First-principles data

Within r²SCAN, LiRh2Ge (space group Fm-3m) is found to have an unscreened plasma energy of the conduction electrons of 6.31 eV, a lowest volume plasmon energy E_p of 21.08 eV, a solar absorptance at zero transmittance of 42 %, a T_lum (film thickness 10 nm) of 29 % and a mean ε2 over 800–2500 nm (interband only, no Drude term) of 13. Rb2PbSn2S4 (space group C2/m) was studied in HSE06, where its calculated band gap equals 1.32 eV. Within r²SCAN, Y3Ga2 (space group P4/mbm) is found to have a 4d-projected local density of states at the Fermi level per eV per yttrium atom of 0.85, a 4s-projected local density of states at the Fermi level per eV per gallium atom of 0.010 and a 4p-projected local density of states at the Fermi level per eV per gallium atom of 0.51. Within HSE06, Be2Si2AsP3 (space group C2) is found to have a calculated min. direct gap of 1.79 eV and a calculated E_g^SOC of 1.64 eV. Within r2SCAN with spin–orbit coupling, C14H20O4 (space group P-1) is found to have a valence-band spin-splitting energy of 0.00 meV, a valence-band spin-splitting coefficient α of 0.00 eV Å, a spin-splitting energy ΔE (CB) of 0.00 meV and a SOC-induced spin-splitting parameter α (conduction band) of 0.00 eV Å. Sr2AgGaF8 (space group C2/m) was studied in r²SCAN (remark: elastically unstable), where its theoretical density equals 4.52 g/cc. Within r²SCAN, LaPdPb (space group P-62m) is found to have a 5d-projected local density of states at the Fermi level per eV per lanthanum atom of 0.38, a 4f-projected local density of states at the Fermi level per eV per lanthanum atom of 0.040, a 4d-projected local density of states at the Fermi level per eV per palladium atom of 0.11, a 6s-projected local density of states at the Fermi level per eV per lead atom of 0.033 and a 6p-projected local density of states at the Fermi level per eV per lead atom of 0.23. LaHfN2 (space group R-3m) was studied in r²SCAN, where its mean Bader effective charge Q_B of La equals 1.45 e, its mean Bader effective charge Q_B of Hf equals 2.30 e and its mean Bader effective charge Q_B of N equals -1.87 e. Within HSE06, C18H14F4N2O2 (space group P-1) is found to have a calculated band gap of 3.84 eV. LiTl2PuF6 (space group Pmmn) was studied in r2SCAN+U, where its shortest Li–F distance equals 1.86 angstrom, its shortest Pu–F distance equals 2.24 angstrom and its shortest Tl–F distance equals 2.61 angstrom. Ba7Bi4O (space group C2/m) was studied in r2SCAN+rVV10, where its hole effective mass perpendicular to the bc plane equals 1.5 mₑ, its m_h* along b equals 1.7 mₑ and its hole effective mass along the c axis equals 3.5 mₑ. SmIrSb (space group Pnma) was studied in r²SCAN, where its volume per atom equals 21.9 Å3/atom. Mg4In7Ga (space group P-1) was studied in r²SCAN, where its gallium electric field gradient (V_zz) equals 3.75 ×10²¹ V/m², its η_Q(Ga) equals 0.30, its magnitude of e²qQ/h at the Ga site equals 15.5 MHz and its highest Ga NQR frequency equals 7.87 MHz. CaCo2SiC (space group Cmcm) was studied in r²SCAN, where its magnitude of e²qQ/h at the Co site equals 60.7 MHz, its highest Co NQR frequency equals 12.6 MHz, its silicon electric field gradient (V_zz) equals 2.82 ×10²¹ V/m², its η_Q(Si) equals 0.19, its carbon electric field gradient (V_zz) equals -3.15 ×10²¹ V/m² and its η_Q(C) equals 0.39. Within r²SCAN, RhPtZn (space group Pm) is found to have a mean Bader effective charge Q_B of Rh of -0.11 e, a mean Bader effective charge Q_B of Pt of -0.50 e and a mean Bader effective charge Q_B of Zn of 0.61 e. Na2TlHgF8 (space group P-1) was studied in r²SCAN, where its Hg spin moment magnitude (with SOC) equals 0.32 μB. Within r²SCAN, SrCa2Ga6 (space group P6/mmm) is found to have a CIELAB lightness of 75, an a* (CIELAB colour) of 3, a color parameter b* of 18 and a CIELAB chroma C* of 18. Within r2SCAN+rVV10, C24H30Cd2N2O10 (space group P-1) is found to have a volume per atom of 8.8 Å3/atom. Rb2Pu3IrO12 (space group C2) was studied in r²SCAN, where its total magnetic moment per atom equals 0.28 Bohr magnetons per atom. Co5Ni2Rh2 (space group P-1) was studied in r²SCAN, where its magnetization equals 1.44 T and its spin polarization at the Fermi level equals -67 %. Within r2SCAN+U shifted to the HSE06 gap, MgNiP2O7 (space group P-1) is found to have an E_onset (direct absorption, α = 1/μm) of 5.15 eV, a calculated excess of the optical onset over the energy gap of 0.05 eV, an E_onset (direct absorption, α = 10/μm) of 6.47 eV, an optical absorption coefficient for vertical transitions at a wavelength of 589 nm of 0.00 per μm and a η_max of an ideal 0.5 μm thick solar cell (direct transitions only) of 0.0 %. Within r2SCAN+U+rVV10, KBaFe2Br8 (space group P1) is found to have a shortest Fe–Br distance of 2.34 angstrom, a shortest Ba–Br distance of 3.24 angstrom and a shortest K–Br distance of 3.40 angstrom. Within r²SCAN, Sr5Ir2Ga5 (space group C2/m) is found to have an imaginary part of the interband dielectric function at 3 eV of 6.8 and an imaginary part of the interband dielectric function at 5 eV of 3.1. YMgScS4 (space group Imma) was studied in r²SCAN, where its compression modulus equals 70 GPa.